Task: estimate the r2SCAN result for Al5Zn7Ca (Imm2).
Answer: E_f -0.09 eV atom⁻¹

Q: What does r2SCAN+rVV10 give for OsCuKCl6 (C2)?
A: The E_f is -1.03 eV atom⁻¹.

Task: estimate the r2SCAN+rVV10 result for SnPuRb2Se4 (P2/m).
Answer: E_f -1.32 eV atom⁻¹

Q: What does r2SCAN+rVV10 give for PuLa2Li3Se6 (C2/m)?
A: The E_f is -1.88 eV atom⁻¹.

Task: estimate the r2SCAN+rVV10 result for Ca6Te5Se (C2/m).
Answer: E_f -1.98 eV atom⁻¹

Q: What does r2SCAN give for PbNaClF2 (Cmcm)?
A: The E_f is -2.38 eV atom⁻¹.

Task: estimate the r2SCAN result for Al2Au4Ag5 (P2/m).
Answer: E_f -0.15 eV atom⁻¹

Task: estimate the r2SCAN+rVV10 result for Pb2PoI2 (R-3m).
Answer: E_f -0.56 eV atom⁻¹

Q: What does r2SCAN give for Pt7Ca3Si2 (R-3m)?
A: The E_f is -1.02 eV atom⁻¹.

Task: estimate the r2SCAN result for InCo2Hf2 (P4/mbm).
Answer: E_f -0.33 eV atom⁻¹

Q: What does r2SCAN give for Co12ScB6 (R-3m)?
A: The E_f is -0.20 eV atom⁻¹.

Q: What does r2SCAN give for In9YCa2 (P4/mmm)?
A: The E_f is -0.45 eV atom⁻¹.

Task: estimate the r2SCAN result for RhMn2Ge (F-43m).
Answer: E_f -0.34 eV atom⁻¹

Task: estimate the r2SCAN result for WZr3Ca3N8 (R-3m).
Answer: E_f -1.48 eV atom⁻¹

Q: What does r2SCAN give for BaLiSF (P4/nmm)?
A: The E_f is -2.76 eV atom⁻¹.

Task: estimate the r2SCAN result for Hg2Sr (P6/mmm).
Answer: E_f -0.56 eV atom⁻¹

Q: What does r2SCAN+rVV10 give for SbH3F8 (P21)?
A: The E_f is -2.05 eV atom⁻¹.

Task: estimate the r2SCAN result for AlCu4Zr (P6/mmm).
Answer: E_f -0.17 eV atom⁻¹

Q: What does r2SCAN give for Fe4Mn3 (I4/mmm)?
A: The E_f is 0.06 eV atom⁻¹.

Task: estimate the r2SCAN result for ZnHgMgF6 (P-31c).
Answer: E_f -2.65 eV atom⁻¹

Task: estimate the r2SCAN result for BaIr2In8 (C2/m).
Answer: E_f -0.30 eV atom⁻¹

Task: estimate the r2SCAN result for GaScLa2 (P21/m).
Answer: E_f -0.35 eV atom⁻¹

Task: estimate the r2SCAN+rVV10 result for C16H18O3 (P21).
Answer: E_f -0.19 eV atom⁻¹

Task: estimate the r2SCAN result for Sr3Ag4In4 (Immm).
Answer: E_f -0.37 eV atom⁻¹

Q: What does r2SCAN+rVV10 give for C9H12Cl2CuN4 (P-1)?
A: The E_f is -0.14 eV atom⁻¹.

Q: What does r2SCAN+rVV10 give for CsDyCdSe3 (Cmcm)?
A: The E_f is -1.61 eV atom⁻¹.

Task: estimate the r2SCAN+rVV10 result for BiMg2CaAs (P3m1).
Answer: E_f -0.88 eV atom⁻¹

Q: What does r2SCAN give for Zr3Hf6N (Cmc21)?
A: The E_f is -0.42 eV atom⁻¹.

Q: What does r2SCAN+U+rVV10 give for TiInK2I6 (P1)?
A: The E_f is -1.10 eV atom⁻¹.

Q: What does r2SCAN+U give for CrFeCu2O4 (P-3m1)?
A: The E_f is -1.50 eV atom⁻¹.

Q: What does r2SCAN+U give for CrCdKF6 (P-31c)?
A: The E_f is -2.89 eV atom⁻¹.

Task: estimate the r2SCAN+rVV10 result for PtRb2I4Br2 (I4/mmm).
Answer: E_f -0.99 eV atom⁻¹